Simulation summary

rev-vdW-DF2 predicts that O_1 on clean ZrN(100) (remark: the same calculation in r2SCAN+rVV10 missed its lab check on barriers; the program warned about an electronic state) has a lowest hopping diffusion barrier of 0.300 eV. DFT (PBEsol) predicts that a lone Ag adatom on 3% biaxially compressed Cu(111) (remark: not checked against measurements) has a lowest hopping diffusion barrier of 0.030 eV. rev-vdW-DF2 predicts that an isolated Pt atom adsorbed on 1L-MoS2 at +3% biaxial strain (remark: the same calculation in r2SCAN+rVV10 missed its lab check on barriers) has a lowest hopping diffusion barrier of 0.650 eV. HSE06//r2SCAN+rVV10 predicts that N/β-Si3N4(0001) (single adatom, clean surface) (remark: the same calculation in r2SCAN+rVV10 missed its lab check on barriers; it may sink or react before it hops; the surface is metastable, as it has a lower form) has a lowest hopping diffusion barrier of 2.460 eV. r2SCAN+rVV10 predicts that a single Ti adatom on the Nb(110) surface (remark: this method missed its lab check on barriers; functionals disagree on its spin) has a lowest hopping diffusion barrier of 0.125 eV. r2SCAN+rVV10 gives a single Nb adatom on θ-TaN(0001), with a full layer of NH in the places of the next N (remark: this method missed its lab check on barriers; the adatom is metastable, as it's lower once it enters or rearranges the surface; it has partly or wholly broken a bond of the surface; the program warned about an electronic state; the slab's magnetism may be an artefact; an idealized termination) a lowest hopping diffusion barrier of 2.063 eV. r2SCAN+rVV10 gives one germanium atom adsorbed on a 1T-phase HfS2 monolayer (remark: this method missed its lab check on barriers; may depend on the cell and k-mesh) a lowest hopping diffusion barrier of 0.478 eV.